First-principles data

Formula, Symmetry, Theory, DOS within ~0.2 eV of EF [states/eV per atom]
BiIn₃Ag₂, "Fmm2, no. 42", BEEF-vdW, 0.471